{"formula": "S at the Rh(111)/N-terminated wurtzite AlN(000-1) coincidence interface", "case": "one solute atom per 0.75 nm², with AlN strained -0.1% and -0.1% to fit a 4:3 surface-cell match at 30° rotation", "xc": "r²SCAN", "remark": "this method missed its lab check; an idealized interface, with no sites tried inside the AlN", "Rice-Wang change in cleavage work per impurity atom (negative when embrittling), impurity left on the Rh side of the cleaved interface [eV]": -1.75, "segregation-induced change in ideal work of fracture per unit area, solute ending up on the Rh fracture surface [J m⁻²]": -0.37}
{"formula": "interstitial N at the IrAl(110)/Ta-terminated WC-type TaN(0001) interface", "case": "one solute atom per 1.14 nm², with TaN strained -0.4% and -4.2% to fit a 9:16 surface-cell match at 5.9° rotation", "xc": "r²SCAN", "remark": "this method missed its lab check; an idealized interface, with no sites tried inside the TaN; the host has moments that may be an artifact; the conductor would break within itself first", "solute-induced change in the work of separation per solute atom in the Rice-Wang model, solute on the IrAl side after fracture (negative = embrittling) [eV]": 0.82, "segregation-induced change in W_sep per unit area (solute staying on the IrAl fracture surface) [J m⁻²]": 0.12}
{"formula": "B_i at the Σ5 (210)[001] STGB of CsCl-type NiAl", "case": "areal solute density 1/0.73 nm⁻²", "xc": "GGA-PBEsol", "remark": "not checked against measurements", "Rice-Wang embrittlement energy per solute atom, signed negative for embrittlers and positive for cohesion enhancers, solute at its lowest-energy site on either fracture surface [eV]": -0.18}
{"formula": "Al at the Σ13 symmetric tilt grain boundary of fcc Cu with boundary plane (320) and tilt axis [001]", "case": "areal solute density 1/0.69 nm⁻²", "xc": "r²SCAN", "remark": "only its sign was checked against measurements", "solute-induced change in the work of separation per solute atom in the Rice-Wang model, solute staying where cleavage leaves it (negative = embrittling) [eV]": 0.14, "change in ideal work of separation per area, solute remaining where cleavage leaves it [J m⁻²]": 0.03}
{"formula": "Si at the coincidence interface of Ru(0001) with N-terminated TiN(111)", "case": "one solute atom per 1.01 nm², matched at 16:13 surface cells, rotated by 13.9°, TiN strained by 0.3% and 0.3%", "xc": "RPBE", "remark": "the same calculation in r2SCAN missed its lab check; an idealized interface, with no sites tried inside the TiN", "Rice-Wang change in cleavage work per impurity atom (negative when embrittling), impurity left on the Ru side of the cleaved interface [eV]": -0.49}
{"formula": "Sn at the Cu(111)/N-terminated wurtzite AlN(000-1) coincidence interface", "case": "one solute atom per 0.72 nm², with AlN strained -2.2% and -2.2% to fit a 13:9 surface-cell match at 13.9° rotation", "xc": "GGA-PBEsol", "remark": "the same calculation in r2SCAN missed its lab check; an idealized interface, with no sites tried inside the AlN; the fracture surfaces are metastable; the conductor would break within itself first", "Rice-Wang change in cleavage work per impurity atom (negative when embrittling), impurity left on the Cu side of the cleaved interface [eV]": -0.90}
{"formula": "Sn at a Σ = 13 (431)[-111] symmetric tilt GB in body-centred cubic Mo", "case": "areal solute density 1/1.01 nm⁻²", "xc": "GGA-PBEsol", "remark": "only its sign in r2SCAN was checked against measurements", "Rice-Wang embrittlement energy per solute atom, signed negative for embrittlers and positive for cohesion enhancers, solute at its lowest-energy site on either fracture surface [eV]": -1.92}
{"formula": "interfacial C in the Ir(111)/two-layer graphene coincidence supercell", "case": "0.83 nm² per solute atom, 13:16 coincidence of surface unit cells, 13.9° in-plane rotation, strain in graphene of -0.5% and -0.5%", "xc": "rev-vdW-DF2", "remark": "the same calculation in r2SCAN missed its lab check; an idealized interface, with no sites tried inside the graphene", "W_sep(with solute) − W_sep(clean) per solute atom (Rice-Wang, solute on the graphene fracture surface) [eV]": 5.94}
{"formula": "interstitial B at the coincidence interface of Al3Sc(111) with Ti(0001)", "case": "one solute atom per 0.87 nm², matched at 1:4 surface cells, rotated by 0°, Ti strained by -1.6% and -1.6%", "xc": "RPBE", "remark": "the same calculation in r2SCAN missed its lab check; an idealized interface, with no sites tried inside the Ti; a lower, rearranged form isn't counted; the conductor would break within itself first", "Rice-Wang change in cleavage work per impurity atom (negative when embrittling), impurity left on the Ti side of the cleaved interface [eV]": -0.56}
{"formula": "Hf at the coincidence interface of Cu(111) with Ru(0001)", "case": "one solute atom per 0.72 nm², matched at 13:12 surface cells, rotated by 16.1°, Ru strained by -2.7% and -2.7%", "xc": "RPBE", "remark": "the same calculation in r2SCAN missed its lab check; an idealized interface, with no sites tried inside the Ru; the conductor would break within itself first", "Rice-Wang change in cleavage work per impurity atom (negative when embrittling), impurity left on the Ru side of the cleaved interface [eV]": 0.34}
{"formula": "cobalt at the coincidence-lattice interface of iridium (111) with the nitrogen-terminated (111) face of TiN", "case": "one solute atom per 1.02 nm², with TiN strained 0.8% and 0.8% to fit a 16:13 surface-cell match at 13.9° rotation", "xc": "r²SCAN", "remark": "this method missed its lab check; an idealized interface, with no sites tried inside the TiN", "Rice-Wang change in cleavage work per impurity atom (negative when embrittling), impurity left on the Ir side of the cleaved interface [eV]": -0.90, "segregation-induced change in ideal work of fracture per unit area, solute ending up on the Ir fracture surface [J m⁻²]": -0.14}
{"formula": "Cl solute atom at a CSL interface of Mo(110) and Ti(0001)", "case": "A = 1.05 nm² per solute, coincidence lattice of 15:14 surface meshes, azimuthal rotation 0.4°, Ti strained by 1.4% and -0.6%", "xc": "GGA-PBEsol", "remark": "the same calculation in r2SCAN missed its lab check; an idealized interface, with no sites tried inside the Ti; the partner has distorted; a lower, rearranged form isn't counted", "Rice-Wang change in cleavage work per impurity atom (negative when embrittling), impurity left on the Ti side of the cleaved interface [eV]": -4.80}
{"formula": "B at the coincidence interface of Ir(111) with Al-terminated α-Al2O3(0001)", "case": "one solute atom per 0.77 nm², matched at 3:1 surface cells, rotated by 30°, Al2O3 strained by -1.1% and -1.1%", "xc": "r²SCAN", "remark": "this method missed its lab check; an idealized interface, with no sites tried inside the Al2O3; the cell's two interfaces act on each other across the thin layer", "Rice-Wang change in cleavage work per impurity atom (negative when embrittling), impurity left on the Ir side of the cleaved interface [eV]": -0.03, "segregation-induced change in ideal work of fracture per unit area, solute ending up on the Ir fracture surface [J m⁻²]": -0.01}
{"formula": "Sb-for-Si substitution at the coherent TiSi2(C54)(001)/O-terminated SiO2(α-quartz)(0001) interface", "case": "interfacial area of 0.59 nm² per solute, 1:1 surface-cell matching, rotated 0.1°, strains of -2.9% and -3.4% applied to SiO2, a the shortest and c the longest lattice axis", "xc": "RPBE", "remark": "the same calculation in r2SCAN missed its lab check; an idealized interface, with no sites tried inside the SiO2; the conductor would break within itself first; the fracture surfaces are metastable; the bare oxygen-rich face may have a lower form", "solute-induced change in the work of separation per solute atom in the Rice-Wang model, solute on the TiSi2 side after fracture (negative = embrittling) [eV]": -0.94}
{"formula": "F at the Σ13 (31-40)[0001] symmetric tilt grain boundary in hcp Ru", "case": "one solute atom per 0.83 nm²", "xc": "GGA-PBEsol", "remark": "only its sign in r2SCAN was checked against measurements", "Rice-Wang embrittlement energy per solute atom, signed negative for embrittlers and positive for cohesion enhancers, solute at its lowest-energy site on either fracture surface [eV]": -4.01}
{"formula": "P substituting for W at the tetragonal WSi2(110)/Ti-terminated TiN(111) coincidence interface", "case": "one solute atom per 0.71 nm², with TiN strained 1.2% and 0.4% to fit a 4:9 surface-cell match at 0.2° rotation", "xc": "GGA-PBEsol", "remark": "the same calculation in r2SCAN missed its lab check; an idealized interface, with no sites tried inside the TiN; the conductor would break within itself first", "solute-induced change in the work of separation per solute atom in the Rice-Wang model, solute on the TiN side after fracture (negative = embrittling) [eV]": -2.41}
{"formula": "P substituting for Si at the (103)[010] symmetric tilt grain boundary in C11b MoSi2", "case": "one solute atom per 0.99 nm²", "xc": "r²SCAN", "remark": "not checked against measurements", "solute-induced change in the work of separation per solute atom in the Rice-Wang model, solute staying where cleavage leaves it (negative = embrittling) [eV]": -0.73, "change in ideal work of separation per area, solute remaining where cleavage leaves it [J m⁻²]": -0.12, "free surface segregation energy E_seg (bulk MoSi2 substitutional reference, solute not moved from its as-cleaved site, exothermic negative) [eV]": -0.77}
{"formula": "Ni-doped Σ9 (221)[1-10] symmetric tilt grain boundary of fcc Ag", "case": "areal solute density 1/0.76 nm⁻²", "xc": "r²SCAN", "remark": "only its sign was checked against measurements", "solute-induced change in the work of separation per solute atom in the Rice-Wang model, solute staying where cleavage leaves it (negative = embrittling) [eV]": 0.37, "change in ideal work of separation per area, solute remaining where cleavage leaves it [J m⁻²]": 0.08}
{"formula": "S-for-Al substitution at the Σ5 (310)[001] STGB of θ-CuAl2", "case": "areal solute density 1/0.91 nm⁻²", "xc": "r²SCAN", "remark": "not checked against measurements", "solute-induced change in the work of separation per solute atom in the Rice-Wang model, solute staying where cleavage leaves it (negative = embrittling) [eV]": -0.66, "change in ideal work of separation per area, solute remaining where cleavage leaves it [J m⁻²]": -0.12, "free surface segregation energy E_seg (bulk CuAl2 substitutional reference, solute not moved from its as-cleaved site, exothermic negative) [eV]": -1.68}
{"formula": "interstitial C at the coincidence interface of Al-terminated θ-CuAl2(001) with two sheets of graphene", "case": "1.08 nm² per solute atom, 3:20 coincidence of surface unit cells, 15° in-plane rotation, strain in graphene of 3.5% and -0.4%", "xc": "r²SCAN+rVV10", "remark": "the same calculation in r2SCAN missed its lab check; an idealized interface, with no sites tried inside the graphene; may not be fully relaxed", "solute-induced change in the work of separation per solute atom in the Rice-Wang model, solute on the CuAl2 side after fracture (negative = embrittling) [eV]": -0.07, "segregation-induced change in W_sep per unit area (solute staying on the CuAl2 fracture surface) [J m⁻²]": -0.01}
{"formula": "interstitial N at the coincidence interface of tetragonal MoSi2(110) with two sheets of graphene", "case": "0.71 nm² per solute atom, 4:13 coincidence of surface unit cells, 13.9° in-plane rotation, strain in graphene of 2.1% and 1.8%", "xc": "r²SCAN+rVV10", "remark": "the same calculation in r2SCAN missed its lab check; an idealized interface, with no sites tried inside the graphene", "W_sep(with solute) − W_sep(clean) per solute atom (Rice-Wang, solute on the graphene fracture surface) [eV]": 5.63, "change in the work of separation per area (solute on the graphene fracture surface) [J/m²]": 1.28}
{"formula": "C incorporated on the Si sublattice where Si-terminated CoSi2(111) meets Ru(0001) in a coincidence lattice", "case": "A = 0.86 nm² per solute, coincidence lattice of 7:13 surface meshes, azimuthal rotation 5.2°, Ru strained by 2% and 2%", "xc": "r²SCAN", "remark": "this method missed its lab check; an idealized interface, with no sites tried inside the Ru; the conductor would break within itself first", "Rice-Wang change in cleavage work per impurity atom (negative when embrittling), impurity left on the Ru side of the cleaved interface [eV]": -0.59, "segregation-induced change in ideal work of fracture per unit area, solute ending up on the Ru fracture surface [J m⁻²]": -0.11}
{"formula": "interfacial C in the Rh(111)/two-layer graphene coincidence supercell", "case": "0.81 nm² per solute atom, 13:16 coincidence of surface unit cells, 13.9° in-plane rotation, strain in graphene of -1.6% and -1.6%", "xc": "rev-vdW-DF2", "remark": "the same calculation in r2SCAN missed its lab check; an idealized interface, with no sites tried inside the graphene", "Rice-Wang change in cleavage work per impurity atom (negative when embrittling), impurity left on the Rh side of the cleaved interface [eV]": -0.22}
{"formula": "Sb_Si at the (101) twin boundary in C54 TiSi2", "case": "Γ = 1/0.80 atoms/nm², orthorhombic axes labelled so that a < b < c", "xc": "GGA-PBEsol", "remark": "not checked against measurements", "solute-induced change in the work of separation per solute atom in the Rice-Wang model, solute staying where cleavage leaves it (negative = embrittling) [eV]": -1.60}
{"formula": "Pb at the Σ9 (221)[1-10] symmetric tilt grain boundary in fcc Al", "case": "one solute atom per 0.96 nm²", "xc": "GGA-PBEsol", "remark": "only its sign in r2SCAN was checked against measurements", "solute-induced change in the work of separation per solute atom in the Rice-Wang model, solute staying where cleavage leaves it (negative = embrittling) [eV]": -0.83}
{"formula": "Re at the Mo(110)/TaN(0001) coincidence interface with N-terminated WC-type TaN", "case": "one solute atom per 1.05 nm², with TaN strained 1.4% and -0.7% to fit a 15:14 surface-cell match at 0.4° rotation", "xc": "RPBE", "remark": "the same calculation in r2SCAN missed its lab check; an idealized interface, with no sites tried inside the TaN; the fracture surfaces are metastable", "Rice-Wang change in cleavage work per impurity atom (negative when embrittling), impurity left on the Mo side of the cleaved interface [eV]": 0.18}
{"formula": "Cd at the (10-12)[1-210] symmetric tilt grain boundary in hcp Ti", "case": "one solute atom per 0.81 nm²", "xc": "r²SCAN", "remark": "only its sign was checked against measurements; the host has moments that may be an artifact", "Rice-Wang embrittlement energy per solute atom, signed negative for embrittlers and positive for cohesion enhancers, solute at its lowest-energy site on either fracture surface [eV]": -0.77, "change in the Griffith work of interfacial separation due to the solute (most stable site on either fracture surface) [J m⁻²]": -0.15}
{"formula": "C on the Si site at the Σ11 (113)[1-10] symmetric tilt grain boundary in fluorite CoSi2", "case": "areal solute density 1/0.94 nm⁻²", "xc": "r²SCAN", "remark": "not checked against measurements; the host has moments that may be an artifact; the fracture surfaces are metastable", "Rice-Wang embrittlement energy per solute atom, signed negative for embrittlers and positive for cohesion enhancers, solute at its lowest-energy site on either fracture surface [eV]": -0.32, "change in the Griffith work of interfacial separation due to the solute (most stable site on either fracture surface) [J m⁻²]": -0.05, "FS segregation energy of the solute from a substitutional site in bulk CoSi2, minimum-energy site on either fracture surface (negative = bound) [eV]": -1.72}
{"formula": "F at the Σ7 (321)[-111] symmetric tilt grain boundary in fcc Ir", "case": "one solute atom per 0.83 nm²", "xc": "GGA-PBEsol", "remark": "only its sign in r2SCAN was checked against measurements", "solute-induced change in the work of separation per solute atom in the Rice-Wang model, solute staying where cleavage leaves it (negative = embrittling) [eV]": -2.64}
{"formula": "Si at the coincidence interface of Mo(110) with Ru(0001)", "case": "one solute atom per 1.05 nm², matched at 15:16 surface cells, rotated by 24.7°, Ru strained by 3% and 0.9%", "xc": "r²SCAN", "remark": "this method missed its lab check; an idealized interface, with no sites tried inside the Ru", "Rice-Wang change in cleavage work per impurity atom (negative when embrittling), impurity left on the Mo side of the cleaved interface [eV]": -0.59, "segregation-induced change in ideal work of fracture per unit area, solute ending up on the Mo fracture surface [J m⁻²]": -0.09}
{"formula": "Si substituting for Al at the coincidence interface of Al-terminated θ-CuAl2(001) with O-terminated α-quartz SiO2(0001)", "case": "one solute atom per 1.08 nm², with SiO2 strained 3.5% and -0.4% to fit a 3:5 surface-cell match at 15° rotation", "xc": "r²SCAN", "remark": "this method missed its lab check; an idealized interface, with no sites tried inside the SiO2; the partner has distorted; the fracture surfaces are metastable; the conductor would break within itself first; the bare oxygen-rich face may have a lower form", "solute-induced change in the work of separation per solute atom in the Rice-Wang model, solute on the CuAl2 side after fracture (negative = embrittling) [eV]": 0.16, "segregation-induced change in W_sep per unit area (solute staying on the CuAl2 fracture surface) [J m⁻²]": 0.02}
{"formula": "P at the Σ9 (114)[1-10] symmetric tilt grain boundary in bcc W", "case": "one solute atom per 0.85 nm²", "xc": "r²SCAN", "remark": "only its sign was checked against measurements", "solute-induced change in the work of separation per solute atom in the Rice-Wang model, solute staying where cleavage leaves it (negative = embrittling) [eV]": -1.36, "change in ideal work of separation per area, solute remaining where cleavage leaves it [J m⁻²]": -0.26}